DFT results

With r²SCAN+rVV10 shifted to the HSE06 gap, we obtain for tetragonal CsLiS (#129) a direct absorption onset at α = 1 μm⁻¹ of 3.49 eV, a calculated onset energy in excess of the band gap E_g of 0.03 eV, a direct absorption onset at α = 10 μm⁻¹ of 4.75 eV, a linear absorption coefficient (direct transitions, 589 nm) of 0.00 per μm and a η_max of an ideal 0.5 μm thick solar cell (direct transitions only) of 1.0 %.
Calculations on monoclinic RbHg3Cl7 (#12) with r²SCAN+rVV10 shifted to the HSE06 gap yield a direct absorption onset at α = 1 μm⁻¹ of 3.72 eV, a calculated onset energy in excess of the band gap E_g of 0.25 eV, a direct absorption onset at α = 10 μm⁻¹ of 4.28 eV, a linear absorption coefficient (direct transitions, 589 nm) of 0.00 per μm and a η_max of an ideal 0.5 μm thick solar cell (direct transitions only) of 0.5 %.
Calculations on FrSm(SeO4)2 (P-3) with r²SCAN shifted to the HSE06 gap (remark: 4f levels left out) yield a direct absorption onset at α = 1 μm⁻¹ of 6.66 eV, a calculated onset energy in excess of the band gap E_g of 0.51 eV, a direct absorption onset at α = 10 μm⁻¹ of 7.26 eV, a linear absorption coefficient (direct transitions, 589 nm) of 0.00 per μm and a η_max of an ideal 0.5 μm thick solar cell (direct transitions only) of 0.0 %.
With r²SCAN+rVV10 shifted to the HSE06 gap, we obtain for C10H13Br2N (Fdd2) a direct absorption onset at α = 1 μm⁻¹ of 4.13 eV, a calculated onset energy in excess of the band gap E_g of 0.03 eV, a direct absorption onset at α = 10 μm⁻¹ of 4.27 eV, a linear absorption coefficient (direct transitions, 589 nm) of 0.00 per μm and a η_max of an ideal 0.5 μm thick solar cell (direct transitions only) of 0.0 %.
With r²SCAN shifted to the HSE06 gap, we obtain for monoclinic Na4P2S6 (#12) a direct absorption onset at α = 1 μm⁻¹ of 4.45 eV, a calculated onset energy in excess of the band gap E_g of 0.60 eV, a direct absorption onset at α = 10 μm⁻¹ of 4.72 eV, a linear absorption coefficient (direct transitions, 589 nm) of 0.00 per μm and a η_max of an ideal 0.5 μm thick solar cell (direct transitions only) of 0.0 %.
With r²SCAN+rVV10 shifted to the HSE06 gap, we obtain for rhombohedral Na2CaGeCl6 (#146) a direct absorption onset at α = 1 μm⁻¹ of 5.06 eV, a calculated onset energy in excess of the band gap E_g of 0.00 eV, a direct absorption onset at α = 10 μm⁻¹ of 5.11 eV, a linear absorption coefficient (direct transitions, 589 nm) of 0.00 per μm and a η_max of an ideal 0.5 μm thick solar cell (direct transitions only) of 0.0 %.
With r²SCAN shifted to the HSE06 gap, we obtain for leonardsenite (MgAlF5·2H2O) a direct absorption onset at α = 1 μm⁻¹ of 8.44 eV, a calculated onset energy in excess of the band gap E_g of 0.21 eV, a direct absorption onset at α = 10 μm⁻¹ of 10.14 eV, a linear absorption coefficient (direct transitions, 589 nm) of 0.00 per μm and a η_max of an ideal 0.5 μm thick solar cell (direct transitions only) of 0.0 %.
Calculations on orthorhombic Cs3OsH7 (#42) with r²SCAN shifted to the HSE06 gap yield a direct absorption onset at α = 1 μm⁻¹ of 3.75 eV, a calculated onset energy in excess of the band gap E_g of 0.37 eV, a direct absorption onset at α = 10 μm⁻¹ of 3.99 eV, a linear absorption coefficient (direct transitions, 589 nm) of 0.00 per μm and a η_max of an ideal 0.5 μm thick solar cell (direct transitions only) of 0.5 %.
With r²SCAN+rVV10 shifted to the HSE06 gap, we obtain for monoclinic C6H4N8O3 (#15) a direct absorption onset at α = 1 μm⁻¹ of 3.72 eV, a calculated onset energy in excess of the band gap E_g of 0.15 eV, a direct absorption onset at α = 10 μm⁻¹ of 3.74 eV, a linear absorption coefficient (direct transitions, 589 nm) of 0.00 per μm and a η_max of an ideal 0.5 μm thick solar cell (direct transitions only) of 0.5 %.
With r²SCAN shifted to the HSE06 gap, we obtain for orthorhombic Cs2VO4H (#36) a direct absorption onset at α = 1 μm⁻¹ of 5.28 eV, a calculated onset energy in excess of the band gap E_g of 0.04 eV, a direct absorption onset at α = 10 μm⁻¹ of 5.38 eV, a linear absorption coefficient (direct transitions, 589 nm) of 0.00 per μm and a η_max of an ideal 0.5 μm thick solar cell (direct transitions only) of 0.0 %.
Calculations on triclinic C11H12BrClN2O2 (#2) with r²SCAN+rVV10 shifted to the HSE06 gap yield a direct absorption onset at α = 1 μm⁻¹ of 3.97 eV, a calculated onset energy in excess of the band gap E_g of 0.11 eV, a direct absorption onset at α = 10 μm⁻¹ of 4.06 eV, a linear absorption coefficient (direct transitions, 589 nm) of 0.00 per μm and a η_max of an ideal 0.5 μm thick solar cell (direct transitions only) of 0.1 %.
With r²SCAN+rVV10 shifted to the HSE06 gap, we obtain for monoclinic C7H7ClN4 (#14) a direct absorption onset at α = 1 μm⁻¹ of 5.27 eV, a calculated onset energy in excess of the band gap E_g of 0.06 eV, a direct absorption onset at α = 10 μm⁻¹ of 5.42 eV, a linear absorption coefficient (direct transitions, 589 nm) of 0.00 per μm and a η_max of an ideal 0.5 μm thick solar cell (direct transitions only) of 0.0 %.